Calculated properties

crystal & symmetry & method & mean bond length between the Na site and its 11 nearest neighbours [Å] \\
\hline
NaH2N & P21/m & DFT-PBEsol & 2.571 \\